Computed values

compound & symmetry & functional & volume per atom [Å³ per atom] \\
\hline
Ba2CdAsP & Ima2 & HSE06 & 31.7 \\
ordered In₂Te₀.₅S₀.₅ & C2/m, #12 & PBEsol & 26.5 \\
ordered Ba₀.₅Ca₀.₅ZnGe & P3̄m1, #164 & PBEsol & 23.6 \\
Ta2Si3C5 & Cm & PBEsol & 11.8 \\